DFT results

According to r²SCAN with a full core hole, an O atom (neighbours Zn at 1.89 Å (which has 3 O), Zn at 1.98 Å (4 O), Zn at 2.13 Å (4 O), Zn at 2.15 Å (4 O); 1.61 Å from the defect) at an O vacancy (charge +2; the missing O was bonded to 4 Zn; nearest metals Zn at 1.9 Å, Zn at 1.9 Å, Zn at 2.1 Å, Zn at 2.3 Å and Zn at 3.4 Å) in amorphous In-Zn mixed oxide with a molar In-to-Zn ratio of 1:5 (broadening width 1 eV, energies corrected to reproduce the experimental peak in ZnO) (remark: not checked against measurements; a learned potential made the glass; includes a lasting rearrangement of the glass) has an O K-edge absorption cross section at the 1st of 3 peaks of 1.11 Mb, an O K-edge absorption cross section at the 2nd of 3 peaks of 0.48 Mb and an O K-edge absorption cross section at the 3rd of 3 peaks of 0.40 Mb. At the r²SCAN with a full core hole level, an O atom (neighbours Zn at 1.94 Å (which has 4 O), Zn at 1.97 Å (3 O), Zn at 2.07 Å (4 O), Zn at 2.17 Å (5 O); 2.73 Å from the defect) at an O vacancy (charge +2; the missing O was bonded to 1 In and 3 Zn; nearest metals Zn at 2.0 Å, Zn at 2.2 Å, In at 2.4 Å, Zn at 2.7 Å and Zn at 3.3 Å) in amorphous In-Zn mixed oxide with a molar In-to-Zn ratio of 1:2 (broadening width 1 eV, energies corrected to reproduce the experimental peak in ZnO) (remark: not checked against measurements; a learned potential made the glass; includes a lasting rearrangement of the glass) shows an O K-edge absorption cross section at the 1st of 3 peaks of 0.89 Mb, an O K-edge absorption cross section at the 2nd of 3 peaks of 0.59 Mb and an O K-edge absorption cross section at the 3rd of 3 peaks of 0.80 Mb. At the r²SCAN with half a core hole level, an O atom (neighbours Ga at 1.83 Å (which has 4 O), Ga at 1.99 Å (5 O), In at 2.18 Å (6 O)) in a-InGaZnO (In:Ga:Zn = 2:3:1) (defect-free, melt-quenched sample 7, broadened by 1 eV, energy scale aligned to the experimental peak of ZnO) (remark: not checked against measurements; a learned potential made the glass) shows an O K-edge absorption cross section at the 1st of 3 peaks of 0.93 Mb, an O K-edge absorption cross section at the 2nd of 3 peaks of 1.07 Mb and an O K-edge absorption cross section at the 3rd of 3 peaks of 0.45 Mb. According to LAK with a full core hole on r²SCAN geometries, an O atom (of a hydroxyl; neighbours Ga at 1.87 Å (which has 4 O), In at 2.16 Å (5 O); H at 0.996 Å; 1.0 Å from the defect) at interstitial H (charge +1; as a hydroxyl; nearest metals Ga at 2.3 Å, Ga at 2.5 Å, In at 2.7 Å, In at 2.8 Å and Ga at 3.3 Å) in amorphous In-Ga oxide (In:Ga = 1:1) (1 eV broadening, energy scale calibrated to ZnO's measured peak) (remark: not checked against measurements; a learned potential made the glass; includes a lasting rearrangement of the glass) has an O K-edge absorption cross section at the 1st of 3 peaks of 0.86 Mb, an O K-edge absorption cross section at the 2nd of 3 peaks of 1.26 Mb and an O K-edge absorption cross section at the 3rd of 3 peaks of 0.39 Mb. According to r²SCAN with a full core hole, an O atom (neighbours Ga at 1.83 Å (which has 5 O), Ga at 1.83 Å (5 O), Ga at 2.04 Å (5 O)) in amorphous In-Ga mixed oxide with a molar In-to-Ga ratio of 1:5 (defect-free, melt-quenched sample 3, broadened by 1 eV, energy scale aligned to the experimental peak of ZnO) (remark: not checked against measurements; a learned potential made the glass) has an O K-edge absorption cross section at the 1st of 3 peaks of 1.34 Mb, an O K-edge absorption cross section at the 2nd of 3 peaks of 0.76 Mb and an O K-edge absorption cross section at the 3rd of 3 peaks of 0.53 Mb. According to r²SCAN with a full core hole, an O atom (neighbours Ga at 1.81 Å (which has 4 O), Zn at 2.06 Å (5 O), In at 2.23 Å (6 O), In at 2.31 Å (6 O); 2.72 Å from the defect) at an O vacancy (charge +2; the missing O was bonded to 1 In, 2 Ga and 1 Zn; nearest metals Zn at 2.4 Å, Ga at 2.5 Å, In at 2.8 Å, Ga at 2.9 Å and Ga at 3.5 Å) in amorphous In-Ga-Zn oxide (In:Ga:Zn = 3:2:1) (1 eV broadening, energy scale calibrated to ZnO's measured peak) (remark: not checked against measurements; a learned potential made the glass) has an O K-edge absorption cross section at the 1st of 3 peaks of 1.15 Mb, an O K-edge absorption cross section at the 2nd of 3 peaks of 0.85 Mb and an O K-edge absorption cross section at the 3rd of 3 peaks of 0.58 Mb. According to r²SCAN with half a core hole, an O atom (neighbours Ga at 1.93 Å (which has 5 O), Ga at 1.95 Å (4 O), Zn at 1.98 Å (4 O), Zn at 2.16 Å (5 O)) in a-InGaZnO (In:Ga:Zn = 1:2:1) (defect-free, melt-quenched sample 5, broadened by 1 eV, energy scale aligned to the experimental peak of ZnO) (remark: not checked against measurements; a learned potential made the glass) has an O K-edge absorption cross section at the 1st of 2 peaks of 1.26 Mb and an O K-edge absorption cross section at the 2nd of 2 peaks of 1.08 Mb. According to r²SCAN with a full core hole, an O atom (neighbours Zn at 1.87 Å (which has 3 O), Ga at 1.94 Å (5 O), In at 2.18 Å (6 O), Ga at 2.20 Å (5 O); 2.79 Å from the defect) at an O vacancy (charge +2; the missing O was bonded to 1 Ga and 2 Zn; nearest metals Zn at 2.2 Å, Zn at 2.4 Å, Ga at 2.5 Å, Ga at 2.7 Å and Ga at 2.7 Å) in melt-quenched amorphous InGaZnO4 (quench rate 270 K/ps) (broadening width 1 eV, energies corrected to reproduce the experimental peak in ZnO) (remark: not checked against measurements; a learned potential made the glass; includes a lasting rearrangement of the glass) has an O K-edge absorption cross section at the 1st of 2 peaks of 1.30 Mb and an O K-edge absorption cross section at the 2nd of 2 peaks of 0.53 Mb. At the r²SCAN with half a core hole level, an O atom (of a hydroxyl; neighbours Ga at 1.87 Å (which has 4 O), Ga at 1.91 Å (4 O); H at 1.009 Å; 1.01 Å from the defect) at interstitial H (charge +1; as a hydroxyl; nearest metals Ga at 2.4 Å, Ga at 2.5 Å, Ga at 2.5 Å, Zn at 3.0 Å and Ga at 3.1 Å) in amorphous Ga-Zn mixed oxide with a molar Ga-to-Zn ratio of 5:1 (broadening width 1 eV, energies corrected to reproduce the experimental peak in ZnO) (remark: not checked against measurements; a learned potential made the glass) shows an O K-edge absorption cross section at the 1st of 2 peaks of 1.11 Mb and an O K-edge absorption cross section at the 2nd of 2 peaks of 1.80 Mb. At the LAK with a full core hole on r²SCAN geometries level, an O atom (neighbours Ga at 1.80 Å (which has 4 O), In at 2.07 Å (6 O), In at 2.10 Å (6 O)) in a-InGaZnO (In:Ga:Zn = 10:1:1) (defect-free, melt-quenched sample 6, broadened by 1 eV, energy scale aligned to the experimental peak of ZnO) (remark: not checked against measurements; a learned potential made the glass) shows an O K-edge absorption cross section at the 1st of 4 peaks of 1.27 Mb, an O K-edge absorption cross section at the 2nd of 4 peaks of 0.85 Mb, an O K-edge absorption cross section at the 3rd of 4 peaks of 0.63 Mb and an absolute height of the 4th of 4 oxygen K-edge XAS peaks of 0.33 Mb. At the r²SCAN with a full core hole level, an O atom (neighbours Ga at 1.82 Å (which has 4 O), Ga at 1.98 Å (5 O), In at 2.22 Å (5 O)) in a-InGaZnO (In:Ga:Zn = 1:4:1) (defect-free, melt-quenched sample 7, broadened by 1 eV, energy scale aligned to the experimental peak of ZnO) (remark: not checked against measurements; a learned potential made the glass) shows an O K-edge absorption cross section at the 1st of 3 peaks of 1.00 Mb, an O K-edge absorption cross section at the 2nd of 3 peaks of 0.74 Mb and an O K-edge absorption cross section at the 3rd of 3 peaks of 0.49 Mb. According to r²SCAN with a full core hole, an O atom (neighbours Ga at 1.81 Å (which has 4 O), Zn at 2.01 Å (4 O), Zn at 2.09 Å (4 O), Zn at 2.13 Å (5 O)) in a-InGaZnO (In:Ga:Zn = 2:1:3) (defect-free, melt-quenched sample 5, broadened by 1 eV, energy scale aligned to the experimental peak of ZnO) (remark: not checked against measurements; a learned potential made the glass) has an O K-edge absorption cross section at the 1st of 3 peaks of 0.93 Mb, an O K-edge absorption cross section at the 2nd of 3 peaks of 0.95 Mb and an O K-edge absorption cross section at the 3rd of 3 peaks of 0.94 Mb.